Computed values

free pair of neutral sulfur and manganese atoms, lowest-lying state found, unrestricted orbitals by scalar-relativistic r²SCAN → expectation value of S² (0.5 Å apart) 0.75, expectation value of S² (0.6 Å apart) 0.76, expectation value of S² (0.7 Å apart) 3.76, expectation value of S² (0.8 Å apart) 3.76, expectation value of S² (0.9 Å apart) 0.76, expectation value of S² (1 Å apart) 3.76
Ti(CH3)Cp2 adsorbed on Si-terminated C49-TiSi2(021) (axes a < c < b) by rev-vdW-DF2 (remark: some starts fell apart, so it may be short-lived) → net Bader charge on the adsorbate -0.23 e, work function change on adsorption (one adsorbate per 1.9 nm²) -1.14 eV, highest harmonic wavenumber of the adsorbate 3157 cm-1
a C dangling bond (backed by three Si) near the interface of nitrided SiO2 on 4H-SiC(11-20), 0.7 Å into the 4H-SiC from interface 2, total charge 0, reaction: C• + H2 → C-H + H by r²SCAN + transition-state theory with a kT/h prefactor (remark: one path at one site in one model; the same calculation in HSE06 missed its lab check) → log10 of the zero-point-corrected forward rate per second (at 125 °C) 6.2, log10 of the zero-point-corrected forward rate per second (at 400 °C) 9.2, log10 of the zero-point-corrected reverse rate per second (at 125 °C) 8.4, log10 of the zero-point-corrected reverse rate per second (at 400 °C) 10.5
gas-phase reaction Ga(CH2Ph)Cl2 → GaCl2 + CH2Ph by a collision-limit estimate on CCSD(T)//PBE0-D3(BJ) (remark: not checked against measurements) → log10 of an upper bound on the high-pressure rate constant in s⁻¹ (200 °C) -10.3, log10 of an upper bound on the high-pressure rate constant in s⁻¹ (300 °C) -5.1, log10 of an upper bound on the high-pressure rate constant in s⁻¹ (400 °C) -1.5